DFT results

Compound & Symmetry & Case & Method & Remark & Result \\
\hline
SrMg2Ag & Cmcm, no. 63 & - & PBEsol & doubtful: the k-mesh, or the interpolation on it, may be too coarse & density of states within about 0.2 eV of the Fermi level 0.549 states/eV per atom \\
CoCu6Al7 & P2/m, no. 10 & - & r²SCAN & doubtful & shear modulus (Hill average) 56.12 GPa; Young's modulus (Hill average) 149.0 GPa; Poisson's ratio (Hill average) 0.327; longitudinal speed of sound in a polycrystal 6.085 km/s; transverse speed of sound in a polycrystal 3.082 km/s; elastic Debye temperature 441.7 K \\
SnHfSe4 & P-42c, no. 112 & - & vdW-DF2 & - & density of states within about 0.4 eV of the Fermi level 0.230 states/eV per atom \\
W5As4 & I4/m, no. 87 & constrained to the W5P4 lattice & TASK & - & calculated band gap 0.00 eV \\
cubic Pb2ScNbO6 & - & - & LDA & - & volume 12.8 Å³ per atom \\
Nb2NiAl3 & R-3m, no. 166 & - & MACE-MPA-0 (machine-learned potential) & - & shear modulus (Hill average) 100.1 GPa; Young's modulus (Hill average) 249.0 GPa; elastic constant C11 304.4 GPa; elastic constant C12 91.15 GPa; elastic constant C13 95.60 GPa; elastic constant C33 287.2 GPa \\
Mg4SiGe3P2As6 & P1 & - & HSEsol & - & calculated band gap 1.82 eV \\
V2Si & I4/mmm, no. 139 & - & PET-OMat-S (machine-learned potential) & - & energy of formation -0.43 eV per atom \\
Mg4AuCu2Al & C2/m, no. 12 & - & HSE06 & doubtful & calculated band gap 0.00 eV \\
SbIn3S4Te2 & Cm, no. 8 & uniaxial [001] strain of +1.6%, laterally clamped & HSE06 & - & calculated smallest direct gap 2.352 eV \\
Zr3Rh2Ga4 & P-6, no. 174 & at 4 gigapascals & vdW-DF3-opt1 & - & volume 16.5 Å³ per atom \\
Mn2RuInN & P4/mmm & - & HLE17 & - & density of states within about 0.2 eV of the Fermi level 0.757 states/eV per atom; spin polarisation near the Fermi level -16.43 %; largest spin moment on one atom 3.517 μB \\